DFT results

compound  space group  functional  phonon contribution to the Helmholtz free energy (T = 50 K) [meV per atom]  phonon contribution to the Helmholtz free energy (T = 100 K) [meV per atom]  phonon contribution to the Helmholtz free energy (T = 200 K) [meV per atom]  phonon contribution to the Helmholtz free energy (T = 298 K) [meV per atom]  phonon contribution to the Helmholtz free energy (T = 600 K) [meV per atom]  phonon contribution to the Helmholtz free energy (T = 1000 K) [meV per atom]
MnHf2  No. 227  DFT (r2SCAN)  24  19  -4  -39  -188  -447
InF2  No. 12  DFT (r2SCAN)  41  38  22  -4  -123  -340